DFT results

* clean TiN(100), reaction NiCp2 → Ni(C5H5)* + C5H5* (NiCp2 = bis(cyclopentadienyl)nickel), cell footprint 1.16 nm², gas pressure set to 10 Pa: transition-state theory on r2SCAN+rVV10 (remark: this method missed its lab check on sticking probabilities; from a constrained structure, not a true saddle; the adsorbed molecule has a nearly broken bond; with estimated vibrations) log10 of the net turnover frequency in s⁻¹ at 150 °C, neglecting competing reactions 4.3, log10 of the net turnover frequency in s⁻¹ at 250 °C, neglecting competing reactions 4.2, log10 of the net turnover frequency in s⁻¹ at 350 °C, neglecting competing reactions 4.2, log10 of the net turnover frequency in s⁻¹ at 450 °C, neglecting competing reactions 4.2
* bare Cu(111) slab, reaction AlMe2(OiPr) → AlMe(OiPr)* + Me* (AlMe2(OiPr) = isopropoxodimethylaluminium) at a full inhibitor layer of acetylacetone (enol) (bound by Hacac → C5H7O2* + ½ H2; 2.7 per nm²), cell footprint 1.48 nm², gas pressure set to 10 Pa: transition-state theory on rev-vdW-DF2//r2SCAN+rVV10 (remark: not checked against measurements; from a constrained structure, not a true saddle; the inhibitors move aside, over an unknown barrier; the top may be a constrained point on the way into the layer; with estimated vibrations) lg(k/s⁻¹) for the reaction starting from the adsorbed state, 250 °C 1.1
* O-precovered Mo(110) (θ = 0.5 ML, threefold hollows, 2×1 structure), reaction [C6H6N]* + HfCl4 → Cl* + [C6H6N]HfCl3* at a full inhibitor layer of aniline (bound by aniline → C6H6N* + ½ H2; 3.9 per nm²), cell footprint 1.82 nm², gas pressure set to 10 Pa: transition-state theory on r2SCAN+rVV10 (remark: not checked against measurements; from a constrained structure, not a true saddle; the top may be a constrained point on the way into the layer; with estimated vibrations) log10 of the net turnover frequency in s⁻¹ at 150 °C, neglecting competing reactions -10.4, log10 of the net turnover frequency in s⁻¹ at 250 °C, neglecting competing reactions -8.5, log10 of the net turnover frequency in s⁻¹ at 350 °C, neglecting competing reactions -7.1
* bare W(110) slab, MoF6 adsorbed on a full inhibitor layer of butylphosphonic acid (bound by BuPO3H2 → PC4H10O3* + ½ H2; 5.4 per nm²), supercell area of 1.48 nm²: r2SCAN+rVV10 (remark: the adsorbed precursor is ionized, so this holds only at about one per cell) d(F_mol···H_inh), shortest 2.29 Å, Δz of the precursor's Mo from the undisturbed layer's top heavy atom, positive above it 0.6 Å, net molecular charge in the adsorbed state (Bader partitioning) -0.88 e